[HSE03] Mn5ZnGa4 [P4/mmm], (101) surface, 7.9 Å film: N(E) within ~0.2 eV of EF = 0.393 states/eV per atom, electron spin polarization in an energy window around EF = -14.43 %, largest local spin magnetic moment μ_spin = 4.359 Bohr magnetons
[HSE06+D3(BJ)] niobium(IV) telluride (NbTe2) [P63/mmc, hexagonal], 2D sheet, 2 layers: N(E) within ~0.2 eV of EF = 0.661 states/eV per atom
[GAM] Al2InNi3 (110) [P4/mmm, tetragonal], 4.1 Å film: N(E) within ~0.2 eV of EF = 0.775 states/eV per atom
[DFT (LDA)] Ti5In [Amm2], (010) surface, 7.3 Å film: N(E) within ~0.2 eV of EF = 1.581 states/eV per atom
[r²SCAN+rVV10] Ni2PtFe (100) [I-4m2, tetragonal], 3.6 Å film: N(E) within ~0.2 eV of EF = 0.925 states/eV per atom, electron spin polarization in an energy window around EF = -63.68 %, largest local spin magnetic moment μ_spin = 3.390 Bohr magnetons
[DFT-r2SCAN] Zr4GaPN2 [P-6m2], (11-20) surface, 8.3 Å film: N(E) within ~0.2 eV of EF = 0.433 states/eV per atom
[DFT-HSE06] GaY3Se2 (010) [Immm, orthorhombic], 8.6 Å film: N(E) within ~0.2 eV of EF = 0.272 states/eV per atom
[DFT-r2SCAN] Cd2Au4Ca (100) [I4/mmm, tetragonal], 10.6 Å film (remark: doubtful): N(E) within ~0.2 eV of EF = 0.370 states/eV per atom
[DFT-HSE06] In3Zn2 (101) [P4/mbm, tetragonal], 12.6 Å film (remark: doubtful): N(E) within ~0.2 eV of EF = 0.371 states/eV per atom
[SCAN+rVV10] Zn4Pt5Mg [P4/mmm, tetragonal]: N(E) within ~0.2 eV of EF = 0.204 states/eV per atom
[DFT-r2SCAN] Zr2AuC [Cmcm]: N(E) within ~0.2 eV of EF = 0.577 states/eV per atom
[DFT-HSE06] Au3Ag6In2, (001) film, about 10 Å thick (on the ordered crystal's own axes), with Cu for the outermost Ag (remark: doubtful): N(E) within ~0.2 eV of EF = 0.257 states/eV per atom
[TM] In2Ag3Au8 (110) [Cmmm, orthorhombic], 21.0 Å film: N(E) within ~0.2 eV of EF = 0.295 states/eV per atom
[DFT-PBEsol] GaAu6Mg5 (001) [Immm, orthorhombic], 6.9 Å film: N(E) within ~0.2 eV of EF = 0.357 states/eV per atom
[DFT-PBEsol] Ag3ZnIn8 [Pm-3m], (111) surface, 3.8 Å film (remark: doubtful): N(E) within ~0.2 eV of EF = 0.220 states/eV per atom
[HISS] Ga2V3, (100)-oriented slab, about 10 Å thick: N(E) within ~0.2 eV of EF = 0.491 states/eV per atom